Simulation summary

r2SCAN-D4//ωB97X-D3(BJ) gives gaseous Hf(NMe2)(OMe) (name: (dimethylamido)(methoxo)hafnium) (remark: not checked against measurements; more diffuse functions might bind the anion more) an adiabatic electron affinity of 0.38 eV and an anion vertical detachment energy of 0.60 eV.

ωB97M-V//ωB97X-D3(BJ) predicts that gaseous Al(OMe)3 (name: trimethoxoaluminium) (remark: not checked against measurements; the ion is at best metastable) has an adiabatic electron affinity of -0.03 eV and an anion vertical detachment energy of 1.07 eV.

ωB97M-V//ωB97X-D3(BJ) predicts that gaseous TiCl(NH2)2 (name: diamidochlorotitanium) (remark: not checked against measurements; a ground state's spin is unsure) has an adiabatic electron affinity of 0.57 eV and an anion vertical detachment energy of 1.01 eV.

ωB97M-V//ωB97X-D3(BJ) gives gaseous C6H5Cl (name: chlorobenzene) (remark: not checked against measurements; the ion is at best metastable) an adiabatic electron affinity (the anion is much stretched) of -0.36 eV and an anion vertical detachment energy (the anion is much stretched) of 2.47 eV.

PBE0-D3(BJ)//ωB97X-D3(BJ) gives gaseous AlMe2(NEt2) (name: (diethylamido)dimethylaluminium) (remark: not checked against measurements; the ion is at best metastable) an adiabatic electron affinity of -0.13 eV and an anion vertical detachment energy of 0.53 eV.

ωB97M-V//ωB97X-D3(BJ) predicts that gaseous YCl2(CO) (name: carbonyldichloroyttrium) (remark: not checked against measurements) has an adiabatic electron affinity of 1.20 eV.

ωB97M-V//ωB97X-D3(BJ) predicts that gaseous SbCl2(PH3) (name: dichloro(phosphine)antimony) (remark: not checked against measurements) has an adiabatic electron affinity of 1.90 eV.

ωB97M-V//ωB97X-D3(BJ) predicts that gaseous Mg(tBu) (name: (tert-butyl)magnesium) (remark: not checked against measurements) has an adiabatic electron affinity of 0.99 eV.

ωB97M-V//ωB97X-D3(BJ) predicts that gaseous GaCl(OSiH3) (name: chloro(siloxo)gallium) (remark: not checked against measurements) has an adiabatic electron affinity of 3.05 eV.

r2SCAN-D4//ωB97X-D3(BJ) predicts that gaseous SiH(NiPr2) (name: (diisopropylamido)hydridosilicon) (remark: not checked against measurements; more diffuse functions might bind the anion more) has an adiabatic electron affinity of 0.29 eV and an anion vertical detachment energy of 0.32 eV.

PBE0-D3(BJ)//ωB97X-D3(BJ) predicts that gaseous SeOF2 (name: difluorooxoselenium) (remark: this method's mean absolute error is over its lab check's limit) has an adiabatic electron affinity of 2.03 eV.

r2SCAN-D4//ωB97X-D3(BJ) gives gaseous CH2 (name: methylene) (remark: this method's mean absolute error is over its lab check's limit) an adiabatic electron affinity of 0.53 eV.

ωB97M-V//ωB97X-D3(BJ) gives gaseous TaCl4(NHMe2) (name: tetrachloro(dimethylamine)tantalum) (remark: not checked against measurements) an adiabatic electron affinity of 1.58 eV.

r2SCAN-D4//ωB97X-D3(BJ) gives gaseous OsH (name: osmium monohydride) (remark: not checked against measurements; a ground state's spin is unsure) an adiabatic electron affinity of 1.02 eV and an anion vertical detachment energy of 1.00 eV.

ωB97M-V//ωB97X-D3(BJ) gives gaseous AlHMe2 (name: hydridodimethylaluminium (DMAH)) (remark: not checked against measurements; the ion is at best metastable) an adiabatic electron affinity of -0.10 eV and an anion vertical detachment energy of 0.57 eV.

r2SCAN-D4//ωB97X-D3(BJ) gives gaseous SeF4 (name: selenium tetrafluoride) (remark: this method's mean absolute error is over its lab check's limit) an adiabatic electron affinity of 2.41 eV.